Computed values

pentaniobium trisilicide in P6₃/mcm, substitutional Mn on the Nb site (Mn_Nb) (8-fold site), 1 in 20 by DFT-PBEsol => density of electronic states g(E) within roughly 0.4 eV on either side of the Fermi level 0.742 states/eV per atom, DOS spin polarization near EF 2.19 %, total spin magnetic moment of the cell 0.935 μB, maximum local spin moment 0.957 μB
S₄Se₄TaW₃ in Pm, substitutional Nb on the W site (Nb_W) (site 3 of 3), 1 in 6 by HSEsol => density of electronic states g(E) within roughly 0.4 eV on either side of the Fermi level 0.293 states/eV per atom
Al₃B₂Ru₄ in P4/mmm, substitutional Ga on the Al site (Ga_Al) (next to 2 Al, 4 B and 8 Ru), 1 in 12 by r²SCAN+SOC => density of electronic states g(E) within roughly 0.4 eV on either side of the Fermi level 0.265 states/eV per atom
C₃HfNb₄ in P6₃/mmc by rev-vdW-DF2 => density of electronic states g(E) within roughly 0.4 eV on either side of the Fermi level 0.574 states/eV per atom
Mg3NbCo8 in P3m1, neutral Co vacancy (site 4 of 4), 36-atom cell by DFT-PBEsol => density of electronic states g(E) within roughly 0.4 eV on either side of the Fermi level 1.158 states/eV per atom, DOS spin polarization near EF -35.65 %, total spin magnetic moment of the cell 22.27 μB, maximum local spin moment 1.326 μB
Ba2CuZn7 in P-4m2, Ga substituting for Zn (site 2 of 5), 7.14% Ga by DFT-HSE06 => density of electronic states g(E) within roughly 0.4 eV on either side of the Fermi level 0.480 states/eV per atom
AsPd₂Sc₅ in Fmmm, neutral Sc monovacancy (V_Sc) (11-fold site), 32-atom cell by BEEF-vdW => density of electronic states g(E) within roughly 0.4 eV on either side of the Fermi level 1.017 states/eV per atom
C₃OSc₈Se₄ in R-3m, substitutional Br on the Se site (Br_Se) (site 1 of 2), 1 in 8 by DFT-PBEsol => density of electronic states g(E) within roughly 0.4 eV on either side of the Fermi level 0.313 states/eV per atom
Ba2YCu4O8 in Cmmm, Li substituting for Cu (site 1 of 2), 12.5% Li by DFT-PBEsol => density of electronic states g(E) within roughly 0.4 eV on either side of the Fermi level 0.337 states/eV per atom
Ni₉Sn₂W in P4/mmm, substitutional Cd on the Sn site (Cd_Sn), 1 in 8 by BEEF-vdW => density of electronic states g(E) within roughly 0.4 eV on either side of the Fermi level 0.743 states/eV per atom
In₂Ti₉Zn in P4/mmm, neutral O in an interstitial position (Oᵢ), 24-atom cell by EV93 => density of electronic states g(E) within roughly 0.4 eV on either side of the Fermi level 1.142 states/eV per atom
Fe3Si in Fm-3m, Ti substituting for Si, 1 in 8 by DFT-PBEsol => density of electronic states g(E) within roughly 0.4 eV on either side of the Fermi level 0.918 states/eV per atom, DOS spin polarization near EF 15.28 %, maximum local spin moment 2.475 μB
Mo₃TaW₅ in P-1, neutral Mo monovacancy (V_Mo) (site 1 of 4), 36-atom cell by DFT-HSE06 => density of electronic states g(E) within roughly 0.4 eV on either side of the Fermi level 0.397 states/eV per atom
Ag₄Al₇ in P1, neutral N in an interstitial position (Nᵢ), 33-atom cell by DFT-r2SCAN => density of electronic states g(E) within roughly 0.4 eV on either side of the Fermi level 0.290 states/eV per atom
Y3Ru2In in P4/mmm, Zn substituting for In, 1 in 4 by r²SCAN+SOC => density of electronic states g(E) within roughly 0.4 eV on either side of the Fermi level 0.525 states/eV per atom
HfN₆Ta₂Zr₃ in Cm by r²SCAN+rVV10 => density of electronic states g(E) within roughly 0.4 eV on either side of the Fermi level 0.329 states/eV per atom
Mg14CuAl in P-6m2 by SG4 => density of electronic states g(E) within roughly 0.4 eV on either side of the Fermi level 0.352 states/eV per atom
Nb₂S₈VW in Pmm2, neutral S monovacancy (v_S) (site 1 of 4), 24-atom cell by DFT (LDA) => density of electronic states g(E) within roughly 0.4 eV on either side of the Fermi level 0.565 states/eV per atom
HfNb3V2N6 in P3m1, neutral N vacancy (site 1 of 6), 48-atom cell by DFT (LDA) => density of electronic states g(E) within roughly 0.4 eV on either side of the Fermi level 0.407 states/eV per atom
Ge₂SbSe₃Y₆ in P-1, neutral Ge monovacancy (V_Ge), 36-atom cell by DFT (LDA) => density of electronic states g(E) within roughly 0.4 eV on either side of the Fermi level 0.315 states/eV per atom
Ca2PtAl3 in R-3m, neutral C interstitial, 24-atom cell by DFT-PBEsol => density of electronic states g(E) within roughly 0.4 eV on either side of the Fermi level 0.451 states/eV per atom
HfNiP₂ in P4/nmm, substitutional Au on the Ni site (Au_Ni), 1 in 8 by DFT (LDA) => density of electronic states g(E) within roughly 0.4 eV on either side of the Fermi level 0.461 states/eV per atom
cubic Laves phase lanthanum dialuminide by DFT (LDA) => density of electronic states g(E) within roughly 0.4 eV on either side of the Fermi level 0.594 states/eV per atom
Mo₅Nb₅Si₆ in P1, neutral N in an interstitial position (Nᵢ), 32-atom cell by DFT-r2SCAN => density of electronic states g(E) within roughly 0.4 eV on either side of the Fermi level 0.552 states/eV per atom
Al₂Ir₂MnNiTi₂ in P-4m2, substitutional Pt on the Ir site (Pt_Ir) (site 1 of 2), 1 in 8 by mBEEF => density of electronic states g(E) within roughly 0.4 eV on either side of the Fermi level 0.361 states/eV per atom
AgPd₉Sn₂ in P4/mmm, substitutional Cu on the Pd site (Cu_Pd) (site 2 of 4), 1 in 18 by mBEEF => density of electronic states g(E) within roughly 0.4 eV on either side of the Fermi level 0.658 states/eV per atom
In₅Ir₂ in C2/c by DFT-PBEsol => density of electronic states g(E) within roughly 0.4 eV on either side of the Fermi level 0.303 states/eV per atom, Hill-averaged shear modulus GH 32.96 GPa, isotropic Young's modulus in the Voigt–Reuss–Hill (VRH) scheme 89.66 GPa, isotropic Poisson ratio (VRH) 0.360, polycrystalline longitudinal sound velocity 3.663 km s⁻¹, polycrystalline transverse sound velocity 1.713 km s⁻¹
BiIn₄Te₃ in I4/mmm by MS-PBEl => density of electronic states g(E) within roughly 0.4 eV on either side of the Fermi level 0.359 states/eV per atom
Mg₂Pt₅Sb in Pbam, neutral Mg-on-Sb antisite defect (Mg_Sb), 32-atom cell by r²SCAN+SOC => density of electronic states g(E) within roughly 0.4 eV on either side of the Fermi level 0.260 states/eV per atom
Pd13Cu3 in Amm2, Pt substituting for Pd (site 3 of 7), 1 in 26 by HISS => density of electronic states g(E) within roughly 0.4 eV on either side of the Fermi level 0.729 states/eV per atom
Hf₂Ni₉Sn in P4/mmm, neutral Hf monovacancy (V_Hf), 48-atom cell by DFT-r2SCAN => density of electronic states g(E) within roughly 0.4 eV on either side of the Fermi level 0.788 states/eV per atom
Ag₃Sc₂ in I4/mmm by r²SCAN+D3(BJ)-ATM+SOC => density of electronic states g(E) within roughly 0.4 eV on either side of the Fermi level 0.633 states/eV per atom